Pt4Sc3InO14 (space group R-3m) by r2SCAN meta-GGA → V/N 11.0 Å³/atom
Bi₆O₄Sr₁₃ (space group Cm, no. 8) by r2SCAN meta-GGA → energy relative to competing phases 37 meV atom⁻¹
O₃SbSc (space group R3̄, no. 148) by r2SCAN+rVV10 → V/N 16.1 Å³/atom
Be₇CuZn₄ (space group R3m, no. 160), (0001) slab by RPBE → RPBE adsorption energy of OH -1.71 eV, adsorption energy of atomic chlorine at the GGA-RPBE level -1.55 eV, RPBE ΔΔE_ads (Cl − OH) 0.16 eV